First-principles data

compound, symmetry, system, method, result
Ca3PtZn8, R-3m, "neutral Ca vacancy (16-fold site), 48-atom cell", r2SCAN meta-GGA, "near-Fermi-level density of states (DOS, window half-width ≈ 0.4 eV) 0.396 states/eV per atom"
Ba4ZnAg3Pb4, Imm2, -, DFT (PBEsol), "near-Fermi-level density of states (DOS, window half-width ≈ 0.4 eV) 0.801 states/eV per atom"
In5GaTe4Se2, No. 156, "neutral V_Te (site 4 of 4), 36-atom simulation cell", HSE06 hybrid DFT, "near-Fermi-level density of states (DOS, window half-width ≈ 0.4 eV) 0.294 states/eV per atom"
LaPtNi4, Cmmm, -, r2SCAN+rVV10, "near-Fermi-level density of states (DOS, window half-width ≈ 0.4 eV) 0.835 states/eV per atom; degree of spin polarisation around EF -50.36 %; largest local magnetic moment (spin contribution) 0.538 Bohr magnetons"